| Crystal | Space group | Case | Functional | Remark | Result |
|---|---|---|---|---|---|
| GaAs | P3m1 | Fe substituting for Ga, 1 in 18 | PET-OMat-S (machine-learned potential) | - | ΔE_sub 1.7 eV |
| Bh-ordered CoPt(11-20) | - | thickness t = 6.7 Å | LDA | - | electronic DOS in a window of about ±0.2 eV centered on the Fermi energy 1.489 states/eV per atom; spin polarization around the Fermi energy -65.62 %; largest single-site spin moment (m_max) 1.914 μ_B |
| trigonal ZrSSe | P-3m1 | atomically thin sheet, 3 monolayers | LDA | doubtful | ionisation energy 5.9 eV |
| beta-gallium(II) sulfide | P63/mmc | atomically thin sheet, 2 monolayers | r2SCAN+D3(BJ) | - | electron affinity 3.8 eV |
| orthorhombic ordered Ba0.5Sr0.5FCl(110) | Imma | thickness t = 8.6 Å | PBE | - | theoretical lowest direct bandgap 5.107 eV |
| orthorhombic ordered Sn0.5Ge0.5S | Pmc21 | atomically thin sheet, 1-layer | HSE06@PBE | doubtful | ionisation energy 5.4 eV |
| orthorhombic diiron nitride(001) | Pbcn | thickness t = 9.5 Å | PBE | - | E_surf 1.6 J/m² |
| SnPtSeS3 | - | atomically thin sheet | PBEsol | - | electron affinity 4.7 eV |